First-principles data

* orthorhombic CaPt5As2 (space group Immm): r2SCAN field gradient Vzz (Ca) 2.30 ×10²¹ V/m², field gradient's asymmetry (Ca) 0.38, quadrupole coupling size (Ca) 2.27 MHz, highest NQR line (Ca) 0.478 MHz, field gradient Vzz (As) 10.9 ×10²¹ V/m², field gradient's asymmetry (As) 0.12
* orthorhombic AgInF5 (space group Immm): r2SCAN gap slope with pressure -3.2 meV/GPa, theoretical gap slope with log volume 0.24 eV, theoretical least direct gap slope with log volume 0.24 eV, log moment slope with log volume 0.07, hydrostatic bulk modulus 74.7 GPa
* tetragonal SrAg2SnGe (space group I4mm): r2SCAN states at the Fermi level per eV per atom of its element (Sr 4d) 0.26, states at the Fermi level per eV per atom of its element (Ag 4d) 0.070, states at the Fermi level per eV per atom of its element (Sn 5s) 0.041, states at the Fermi level per eV per atom of its element (Sn 5p) 0.49, states at the Fermi level per eV per atom of its element (Ge 4s) 0.041, states at the Fermi level per eV per atom of its element (Ge 4p) 0.39
* Pd5ZnAl6 (space group P2/m): r2SCAN reflectance (450 nm) 49 %, reflectance (550 nm) 48 %, reflectance (633 nm) 46 %, reflectance (650 nm) 47 %
* defect chalcopyrite HgAl2Se4 (space group I-4): r2SCAN distance to the next valence band 0.00 eV
* tetragonal Sr2NiGa7 (space group P-4m2): r2SCAN plasma frequency 4.82 eV, rms Fermi velocity 7.28 ×10⁵ m/s, resistivity times mean free path 16.3 ×10⁻¹⁶ Ω m², lowest plasma frequency 3.29 eV, highest plasma frequency 5.42 eV, resistivity times mean free path along best axis 13.1 ×10⁻¹⁶ Ω m²
* Ga2Se5 (space group C2/m): r2SCAN+rVV10 bulk modulus 24 GPa
* MnSbO (space group P4/nmm): r2SCAN+rVV10 bulk modulus 64 GPa
* SrLaCuS3 (space group Cmcm): r2SCAN mean Bader basin volume (Sr) 19.4 Å³, mean Bader basin volume (La) 20.5 Å³, mean Bader basin volume (Cu) 14.0 Å³, mean Bader basin volume (S) 29.7 Å³
* orthorhombic Fe5Ir (space group Cmmm): r2SCAN plasma frequency 5.37 eV, rms Fermi velocity 4.86 ×10⁵ m/s, resistivity times mean free path 10.5 ×10⁻¹⁶ Ω m², lowest plasma frequency 5.28 eV, highest plasma frequency 5.51 eV, resistivity times mean free path along best axis 8.80 ×10⁻¹⁶ Ω m²
* cubic ScCo4Ru (space group F-43m): r2SCAN states at the Fermi level per eV per atom of its element (Sc 3d) 0.31, states at the Fermi level per eV per atom of its element (Co 3d) 0.52, states at the Fermi level per eV per atom of its element (Ru 4d) 0.62
* tetragonal LaIn2Pb (space group P4/mmm): r2SCAN electrons per atom (filled shells, In 5p) 1.8, band centre from the Fermi level (filled shells, In 5p) -2.51 eV, electrons per atom (filled shells, Pb 6s) 1.5, band centre from the Fermi level (filled shells, Pb 6s) -8.52 eV, electrons per atom (filled shells, Pb 6p) 2.3, band centre from the Fermi level (filled shells, Pb 6p) -2.43 eV
* tetragonal CsRb2ZnCl5 (space group I4/mcm): r2SCAN+rVV10 electron density of states mass 0.46 m_e, effective density of conduction states at 300 K 7.8e+18 per cm³, distance to the next conduction band 1.26 eV, hole mass 3.4 m_e, hole density of states mass 6.9 m_e, effective density of valence states at 300 K 4.5e+20 per cm³
* SrAu8Zn4 (space group I4/mmm): r2SCAN permittivity at 633 nm (ε1) -20, permittivity at 633 nm (ε2) 15
* rhombohedral Y3Ag4ScS8 (space group R-3m): r2SCAN+rVV10 mean Bader basin volume (Ag) 18.5 Å³, mean Bader basin volume (Y) 14.1 Å³, mean Bader basin volume (Sc) 10.5 Å³, mean Bader basin volume (S) 25.4 Å³
* orthorhombic SrAu10Al2 (space group Fmmm): r2SCAN volume 19 Å³ per atom